B at the symmetric tilt GB in hcp Ru with boundary plane (11-21) and tilt axis [1-100], interstitial site, solute coverage 2.39 atoms/nm²
functional: PBEsol + Landauer transport
remark: the same calculation in r2SCAN missed its lab check on pure metals' clean boundaries; may not be converged
additional specific resistance due to the solute: 0.15 fΩ m²
area-specific resistance: 0.547 fΩ m²
average probability of electron reflection: 46.1 %
area-normalized Landauer conductance: 0.8417 ×10¹⁵ S/m²

a shorted capacitor of tetragonal (P4mm) KNbO3 (001) between Ir-ended IrAl(001) electrodes, 17 cation planes thick, ending in NbO2, CsCl-type IrAl strained to fit the film, abrupt single-domain model
functional: PBEsol on r²SCAN+rVV10 geometries
remark: the same calculation in HSE06 missed its lab check; the electrode is strained by up to 6.1%; sensitive to the k-mesh; carriers spilled into the film in r2SCAN+rVV10, so barriers and fields reflect a pinned band edge, not the interface
n-type Schottky barrier with polarisation pointing away from the interface: 0.06 eV
electron Schottky barrier height with polarization pointing toward the interface: -0.55 eV
p-type SBH (polarization away from the interface): 1.49 eV
Schottky barrier for holes ΦBp (P toward the contact): 2.09 eV

underdense amorphous InGaZnO4 of density 4.75 g/cm³, O atom (bonded to 2 In and 1 Ga at 1.82 to 2.14 Å), melt-quench model no. 7, without defects
functional: r²SCAN with semicore states
remark: such values missed their lab check; a learned potential made the glass
C_Q(¹⁷O): 4.35 MHz

OZn, Ti_i
functional: DFT-r2SCAN
remark: this charge state isn't settled
Q_Bader(Ti), q = +4: 2.22 e

amorphous In-Ga-Zn-O (In:Ga:Zn = 5:1:3), O atom (bonded to 4 In; 3.02 Å from the defect) at interstitial H (charge +1; as a hydroxyl; nearest metals Zn at 2.3 Å, In at 2.6 Å, In at 2.7 Å, In at 2.7 Å and Zn at 3.0 Å)
functional: DFT-r2SCAN
remark: such values missed their lab check; a learned potential made the glass
C_Q(¹⁷O): 1.97 MHz
asymmetry parameter η of the electric field gradient tensor: 0.82

[Ni(C2F3O2)(H2O)5]⁺ in aqueous solution, octahedral, triplet, ligand bound by 1 carboxyl O; ligand, in any protonation state: trifluoroacetate
functional: ωB97M-V/SMD//B3LYP-D4 with 12 explicit outer waters
total charge on the outer waters from IAO population analysis: 0.34 e

isolated Au adatom on the bare TiC(100) surface, no reaction with the surface
functional: DFT-PBEsol
remark: the same calculation in r2SCAN+rVV10 missed its lab check
E_bind vs. free atom (> 0 if bound): 2.44 eV

post-reactive complex for MoOF4 + AlCl3 → MoOClF3 + AlCl2F (ligand exchange, gas phase), spin multiplicity 1
functional: ωB97X-V
distance between the Al and F atoms that become bonded in the reaction: 1.75 Å
Mayer bond order of the Al–F bond formed in the reaction: 0.71

ThCr2Si2-type Pd2Sb2Sr, r2SCAN-optimized geometry
functional: DFT-HSE06
average Fermi velocity: 9.55 ×10⁵ m/s

orthorhombic N5Ta3, Cr_Ta, site 8f (6 × N, mean bond length 2.09 Å)
functional: DD-RSH-CAM
remark: this method missed its lab check
highest stable charge state: 1 e
q_min (lowest stable charge state): -2 e

interstitial H in amorphous In-Ga-Zn oxide (In:Ga:Zn = 1:1:4), mean over 4 sites with 1 Ga + 2 Zn around the hydroxyl's O, Fermi level at the conduction band minimum, against ½H2
functional: DFT-HSE06
remark: a learned potential made the glass; not checked against measurements
E_f (q = +1): -0.63 eV

clean C54-TiSi2(001), MoCl5 adsorbed on a full inhibitor layer of aniline (bound by aniline → C6H6N* + H*; 4.5 per nm²), 1.57 nm² supercell, gas pressure 10 Pa
functional: transition-state theory on r²SCAN+rVV10
remark: not checked against measurements; the adsorbed precursor is ionized, so this holds only at about one per cell; the slab has a lower form; with estimated vibrations
log10 of the equilibrium fractional coverage of the molecular (non-dissociated) precursor state at 400 °C, ignoring its reactions: -7.0

Nb [Im-3m, no. 229], fully relaxed (001)[100] shear deformation
functional: RPBE
remark: not checked against measurements; the crystal gives way abruptly
engineering shear strain at peak shear stress: 29.8 %

gaseous Y(hfac)3, hfac: hexafluoroacetylacetonato
functional: PBE0-D3(BJ)
permanent electric dipole moment: 0.00 D
E_HOMO: -8.32 eV
calculated frontier orbital energy gap: 4.93 eV
ZPVE: 527.9 kJ mol⁻¹
S°_298: 978 J/(mol K)
harmonic frequency of the strongest IR band: 1701 1/cm

aqueous conversion of [Cu(C2H3N3)(H2O)5]²⁺ (octahedral, doublet, ligand bound by 1 ring N, protonated at ring N) to [Cu(C2H3N3)(H2O)4]²⁺ (square pyramidal, doublet, ligand bound by 1 ring N, protonated at ring N), balanced by liquid water; ligand, in any protonation state: 1,2,4-triazole
functional: PBE0-D3(BJ)/SMD//B3LYP-D4 with no outer waters
remark: not checked against measurements
ΔG° at 25 °C: 2.8 kJ mol⁻¹

GaN (wurtzite), B content 4.17% of cation sites, (0001)-oriented film at -2% biaxial strain, single Ga46B2N48 special quasirandom structure
functional: DFT-r2SCAN
remark: not checked against measurements
electromechanical coupling coefficient k_t²: 0.4 %

W single atom on free-standing 1H-phase MoS2 monolayer with one Re dopant occupying one Mo site, where the atom settles on the sheet
functional: r²SCAN+rVV10
N↑ − N↓: 1 μB

tetragonal (P42/nmc) phase of Hf0.5Zr0.5O2 doped with Pb on 3.12% of cation sites, with 1.56% of the O sites vacant for charge compensation, cell and ions relaxed to zero stress, single Zr16Hf15PbO63 SQS cell
functional: r²SCAN+rVV10
remark: the cell is held, and may deform if free
effective polar phonon frequency ω_eff: 163 1/cm

o-HfO2 (Pca2₁, polar), (001) layer strained biaxially by -3%, no domain walls, long axis as 1 and polarization direction as 3, fluorite taken as the nonpolar reference
functional: r²SCAN+rVV10
clamped-ion piezoelectric coefficient e33: 0.69 C m⁻²
relaxed-ion minus clamped-ion piezoelectric constant e33: -1.20 C m⁻²
clamped-ion C33: 480 GPa

substitutional I on one Si site 0.4 Å below the Si-terminated TaSi2(10-12) surface, off-site relaxation of I
functional: rev-vdW-DF2
z(I) − z(top atoms of clean surface): 0.79 Å
I displacement from the ideal lattice site: 1.66 Å
I–Ta nearest-neighbour distance: 2.82 Å
net Bader charge of I: -0.44 e
maximum relaxation distance of any host atom: 0.14 Å

clean (10-10)-oriented AlN surface, F atom (bonded to Si, and to Al of the surface; one of 2 alike) of intact adsorbed SiF4, adsorbed at a surface density of 1.08 × 10¹⁴ per cm²
functional: r²SCAN on r²SCAN+rVV10 geometries
remark: at best metastable, as a reacted form is lower; less sure, as electrons probably drifted into a level that the hole pulls down
Bader charge of F with the core hole (hole charge included): -0.09 e
core-hole-induced increase in the adsorbate's Bader electron count (overestimates CT): 0.18

non-crystalline In-Ga oxide of metal composition In:Ga = 1:1, O atom (bonded to 2 In and 2 Ga; 2.78 Å from the defect) at an O vacancy holding one H (charge +1; as H on metal; the missing O was bonded to 3 In and 1 Ga; nearest metals Ga at 1.8 Å, In at 2.3 Å, In at 2.4 Å, Ga at 3.2 Å and In at 3.3 Å)
functional: HSE06 on r²SCAN geometries
remark: such values missed their lab check; a learned potential made the glass; the sign means little, as η is near 1
C_Q(¹⁷O): -2.43 MHz

CHCHCHCHC* + O* → CCHCHCHC* + OH* on Ir(111)
functional: harmonic transition-state theory on RPBE//rev-vdW-DF2
remark: a much lower path may exist
lg(kf/s⁻¹) at 200 °C, site-normalised, unit coverages: -0.4
lg(kf/s⁻¹) at 300 °C, site-normalised, unit coverages: 2.1
lg(kf/s⁻¹) at 400 °C, site-normalised, unit coverages: 3.8
base-10 logarithm of the per-site reverse rate constant in s⁻¹ at 300 °C and unit coverages: 0.2

gaseous Ge2H6, name: digermane
functional: ωB97M-V//ωB97X-D3(BJ)
remark: not checked against measurements; the ion is at best metastable
adiabatic electron affinity Eea: -0.26 eV
negative-ion vertical detachment energy: 1.15 eV

α-cristobalite SiO2(101) surface with 4.9 single silanols/nm², etch step (*O)3Si(CH3) + HF(g) + H2O(g) → (*O)2SiF(CH3) + *OH + H2O(g) (HF breaking the Si-O back bond, with H2O as the proton's relay), 1.63 nm² surface cell
functional: transition-state theory on HSE06-D3(BJ)//r²SCAN+rVV10 with a ωB97M-V cluster correction
remark: r2SCAN+rVV10 missed its lab check on barriers; the products lie above the transition state
log₁₀[k(25 °C)/s⁻¹] for reaction from the adsorbed complex: -15.0
log₁₀[k(250 °C)/s⁻¹] for reaction from the adsorbed complex: -3.2
log₁₀[k(600 °C)/s⁻¹] for reaction from the adsorbed complex: 3.1

Ti [P63/mmc, no. 194], migration of the Mn interstitial
functional: optB86b-vdW on r²SCAN geometries
remark: not checked against measurements; activation energies built on it missed their lab check
activation energy for migration in the [001] direction: 0.15 eV
3D migration barrier: 0.41 eV

decomposition of chemisorbed or physisorbed Al(CH2CHCH2)Cl to surface-bound Al(CH2CHCH2) and Cl on Al/Rh-terminated RhAl(110)
functional: optB88-vdW//rev-vdW-DF2
remark: the same calculation in rev-vdW-DF2 missed its lab check
energy barrier for the surface reaction from the adsorbed initial state: 0.53 eV

the gas-phase abstraction SnCl4 + H → SnCl3 + HCl
functional: transition-state theory with Eckart tunneling on ωB97M-V//ωB97X-D3(BJ)
log₁₀ of the rate coefficient in cm³ molecule⁻¹ s⁻¹ at 100 °C in the high-pressure limit: -14.6
log₁₀ of the rate coefficient in cm³ molecule⁻¹ s⁻¹ at 200 °C in the high-pressure limit: -13.6
log₁₀ of the rate coefficient in cm³ molecule⁻¹ s⁻¹ at 300 °C in the high-pressure limit: -13.0
log₁₀ of the rate coefficient in cm³ molecule⁻¹ s⁻¹ at 400 °C in the high-pressure limit: -12.5

dissociative electron attachment to gas-phase RhCl(NH2) producing RhCl⁻ and NH2
functional: B2GP-PLYP-D3(BJ)//ωB97X-D3(BJ)
remark: not checked against measurements; a ground state's spin is unsure
Eth (thermochemical, 0 K): 1.04 eV

gas-phase dissociative electron attachment e⁻ + MoO2(OEt) → MoO(OEt) + O⁻
functional: B2GP-PLYP-D3(BJ)//ωB97X-D3(BJ)
remark: not checked against measurements
Eth (thermochemical, 0 K): 5.20 eV

decomposition of surface-bound HCHO to surface-bound CH2 and oxygen adatom on Mo(321)
functional: rev-vdW-DF2
remark: not checked against measurements
energy of reaction with all species adsorbed separately: -1.31 eV

interstitial Ba in organosilicate glass (SiCOH) with a CH3/Si ratio of 2/3, in the +2 charge state, mean over the most stable site of each cell
functional: DFT-r2SCAN
remark: the glass is a bond-switching model
net Bader charge of Ba: 1.73 e
N↑ − N↓: 0 μB